DFT results

When a bilayer of MoSSe (S-Mo-Se from the bottom) on MoSSe (Se-Mo-S from the bottom) with its upper layer shifted 1/6 of the cell's long diagonal from AbA AbA stacking (under a vertical pressure of 8 GPa, sites lettered from the bottom, anions in capitals, AbA BcB is at 1/3) is calculated with r2SCAN+rVV10 (remark: not checked against measurements), the generalized stacking fault energy (enthalpy) relative to AbA BcB is 194.88 meV per unit cell, the spacing of the atomic planes bounding the van der Waals gap is 2.871 angstrom and the change in electrostatic potential from the bottom vacuum to the top vacuum is -33.7 mV.